ReV3Lu4O14 (R-3m, no. 166) | r2SCAN+U | net spin moment 0.27 μ_B/atom
Zn3CuPtGd (R3m, no. 160) | r2SCAN+rVV10 | net spin moment 0.00 μ_B/atom
MgZn2-type Be2Cr | r²SCAN | net spin moment 0.00 μ_B/atom
MoMnSCl3 (C2/c, no. 15) | r2SCAN+U | net spin moment 0.00 μ_B/atom
BiCsCl6 (R-3m, no. 166) | r2SCAN+rVV10 | net spin moment 0.00 μ_B/atom
FeK2F5 (C2/m, no. 12) | r²SCAN | net spin moment 0.00 μ_B/atom
CdAuGd (P-62m, no. 189) | r²SCAN | net spin moment 2.51 μ_B/atom
InMnCsF6 (F-43m, no. 216) | r2SCAN+U | net spin moment 0.00 μ_B/atom
NbAlSrO5 (C2/c, no. 15) | r²SCAN | net spin moment 0.00 μ_B/atom
CaGeO4H2 (Cc, no. 9) | r2SCAN+rVV10 | net spin moment 0.00 μ_B/atom
CrFe3O6 (R-3, no. 148) | r²SCAN | net spin moment 0.20 μ_B/atom
Ni3La (R-3m, no. 166) | GGA-PBE | net spin moment 0.00 μ_B/atom
W2Re4BeB2 (Pbcn) | r²SCAN | net spin moment 0.00 μ_B/atom
Fe4Sr3Li3N6 (P1, no. 1) | GGA-PBE | net spin moment 0.02 μ_B/atom
LiNaKP (P21/m, no. 11) | LAK | net spin moment 0.00 μ_B/atom
V3OsB4 (Pmm2) | GGA-PBE | net spin moment 0.00 μ_B/atom